Simulation summary

formula & symmetry & case & method & remark & surface formation energy [J/m^2] \\
\hline
β-gallia(100) & - & 11.9 Å thin film & PBE+D4 & doubtful: it includes the strain energy of another functional's geometry & 0.83 \\
NbSiC$_2$(11$\bar{2}$0) & R3m & 8.0 Å thin film & DFT (PBE) & doubtful: it includes the strain energy of another functional's geometry & 1.73 \\